compound, symmetry, method, formation energy [eV/atom]
Sc₂Mn₃Zn₃Cd, Cm, SevenNet-0 (machine-learned potential), -0.16